[PET-OMat-S (machine-learned potential)] AuInS2 in Pna21: bulk modulus = 19 GPa
[PET-OMat-S (machine-learned potential)] TaCo2Al5 in I4/mmm: bulk modulus = 141 GPa
[MACE-MPA-0 (machine-learned potential)] YTaN2 in P3m1, P3m1 chemical order, 38% hetero-pairs: bulk modulus = 256 GPa
[r²SCAN] FePd3Ni4 in I4/mmm: bulk modulus = 196 GPa
[PET-OMat-S (machine-learned potential)] Zr3Nb3Ir2 in Pmm2, constrained to the Ti3Nb3Ir2 lattice: bulk modulus = 269 GPa
[HSE] BaZrO3 in R-3: bulk modulus = 108 GPa
[PET-OMat-S (machine-learned potential)] MgGe2 in R-3m: bulk modulus = 48 GPa
[PET-OMat-S (machine-learned potential)] Mg6S5Te in R3: bulk modulus = 49 GPa
[GGA-PBEsol] Ta2Nb3Pd in Cmmm: bulk modulus = 200 GPa
[GGA-PBEsol] Ba2ZrPdO6 in Fm-3m: bulk modulus = 165 GPa
[r²SCAN] NbRu2Zn in Fm-3m, on the lattice of WRu2Zn: bulk modulus = 273 GPa
[PET-OMAD-S (machine-learned potential)] LaZnAl2Si in I4mm: bulk modulus = 81 GPa
[rVV10] Mo3VSe8 in Pmm2: bulk modulus = 49 GPa
[r²SCAN] Sr2UZnO6 in Fm-3m: bulk modulus = 130 GPa
[r²SCAN] KIrS2 in R-3m: bulk modulus = 78 GPa
[r²SCAN] HfMgTi2As2 in I4mm: bulk modulus = 114 GPa
[GGA-PBEsol] Ni2AuCuSn4 in P-3m1: bulk modulus = 112 GPa
[GGA-PBEsol] HfTaAl in P63/mmc, on the lattice of TiTaAl: bulk modulus = 217 GPa
[GGA-PBEsol] Nb2TaVGe2 in Immm: bulk modulus = 194 GPa
[PET-OMat-S (machine-learned potential)] MnFeSn2 in P4/mmm (remark: not the ground state): bulk modulus = 128 GPa
[HSEsol] V2PdAu in P4/mmm: bulk modulus = 230 GPa
[GGA-PBEsol] CaAg2S2 in P-3m1: bulk modulus = 71 GPa
[MACE-MPA-0 (machine-learned potential)] CsNa2As in Pmmn: bulk modulus = 14 GPa
[MACE-MPA-0 (machine-learned potential)] Zr2AlC MAX phase in P63/mmc: bulk modulus = 133 GPa
[GGA-PBEsol] Nb4CrMoB4 in P4/m: bulk modulus = 278 GPa
[vdW-DF-C09] SrCa3Po4 in Pm-3m: bulk modulus = 37 GPa
[PET-OMat-S (machine-learned potential)] SrLi2Pt in Cmcm: bulk modulus = 31 GPa
[HSE] FeB-type HfSi in Pnma: bulk modulus = 159 GPa
[MACE-MPA-0 (machine-learned potential)] IrNi12Ga3 in P4/mmm: bulk modulus = 187 GPa
[MACE-MPA-0 (machine-learned potential)] Zr2Sn in P63/mmc: bulk modulus = 121 GPa
[PET-MAD-S 1.6 (machine-learned potential)] Ta2NbSe4 in Pm: bulk modulus = 74 GPa
[GGA-PBEsol] CoRh4Ni2Cu in P4mm: bulk modulus = 241 GPa